compound & space group & method & result \\
\hline
triclinic Tb$_{2}$Cu(SO$_{4}$)$_{2}$(TeO$_{3}$)$_{2}$ & P$\bar{1}$ & r2SCAN & elastic constant (C44) 36.2 GPa; elastic constant (C55) 49.8 GPa; elastic constant (C66) 31.7 GPa; elastic constant (C14) 8.2 GPa; elastic constant (C15) 0.9 GPa; elastic constant (C16) 11.4 GPa \\
triclinic KHg$_{2}$PdF$_{8}$ & P$\bar{1}$ & r2SCAN & electrons per atom (filled shells, F 2p) 5.6; band centre from the valence band top (filled shells, F 2p) -3.22 eV \\
Rb2Sc2In2O7 & P-31m & r2SCAN & nearest neighbours (In–O) 2.03 Å; nearest neighbours (Sc–O) 2.13 Å; nearest neighbours (Rb–O) 3.07 Å \\
Ba2DyPaS6 & P21/c & r2SCAN+rVV10 shifted to the HSE06 gap & refractive index at 589 nm (at 17° from c) 2.52; refractive index at 589 nm (at 51° from a) 2.53; refractive index at 589 nm (along b) 2.54 \\
tetragonal CaLa$_{2}$Bi$_{2}$ & P4/mbm & r2SCAN+rVV10 & formation energy -1.08 eV per atom \\
tetragonal BaTb$_{2}$PdO$_{5}$ & P4/mbm & r2SCAN & electrons per atom (filled shells, O 2p) 5.0; band centre from the valence band top (filled shells, O 2p) -2.55 eV \\
rhombohedral Mg$_{4}$RhAu$_{2}$ & R$\bar{3}$m & r2SCAN & elastic constant (C11) 135 GPa; elastic constant (C12) 65.7 GPa; elastic constant (C13) 56.5 GPa; elastic constant (C33) 127 GPa; elastic constant (C44) 36.1 GPa; elastic constant (C14) -3.6 GPa \\
monoclinic Mg$_{4}$Ag$_{3}$Ga$_{2}$ & C2/m & r2SCAN & states at the Fermi level per eV per atom of its element (Ag 4d) 0.035; states at the Fermi level per eV per atom of its element (Ga 4s) 0.059; states at the Fermi level per eV per atom of its element (Ga 4p) 0.49 \\
LaCe3Ti4O12 & Pm & r2SCAN+U & mean Bader charge (La) 2.12 e; mean Bader charge (Ce) 2.10 e; mean Bader charge (Ti) 2.05 e; mean Bader charge (O) -1.38 e \\
monoclinic CrMn$_{4}$Ru & C2 & r2SCAN & mean Bader charge (Cr) 0.56 e; mean Bader charge (Mn) 0.08 e; mean Bader charge (Ru) -0.89 e \\
Nb3Ru4Cu & I4/mmm & r2SCAN & electrons per atom (filled shells, Nb 4d) 4.0; band centre from the Fermi level (filled shells, Nb 4d) -3.54 eV; electrons per atom (filled shells, Ru 4d) 7.3; band centre from the Fermi level (filled shells, Ru 4d) -3.22 eV; electrons per atom (filled shells, Cu 3d) 9.7; band centre from the Fermi level (filled shells, Cu 3d) -2.68 eV \\
tetragonal SrCa$_{3}$Zn$_{2}$ & P4mm & r2SCAN & volume 31.9 Å³ per atom \\
tetragonal ScCu$_{2}$Al$_{2}$ & I4/mmm & r2SCAN & absorption of a small sphere in water (400 to 700 nm) 22 μm²/μm³; absorption of a small sphere in water (700 to 1350 nm) 5.4 μm²/μm³ \\
orthorhombic Sc$_{5}$In$_{2}$Bi$_{2}$ & Cmce & r2SCAN+rVV10 & nearest neighbours (In–In) 2.90 Å; nearest neighbours (Sc–In) 2.93 Å; nearest neighbours (Sc–Bi) 3.02 Å \\
orthorhombic CaPd$_{2}$Zn$_{3}$ & Cmcm & r2SCAN & field gradient Vzz (Ca) -2.53 ×10²¹ V/m²; field gradient's asymmetry (Ca) 0.19; quadrupole coupling size (Ca) 2.50 MHz; highest NQR line (Ca) 0.534 MHz; field gradient Vzz (Pd) -9.31 ×10²¹ V/m²; field gradient's asymmetry (Pd) 0.24 \\
triclinic Hf$_{2}$ON$_{2}$ & P1 & r2SCAN & hole mass (at 12° from [110]) 1.4 m_e; hole mass (at 17° from the normal to the ab plane) 2.6 m_e; hole mass (at 13° from [1−1−1]) 5.0 m_e \\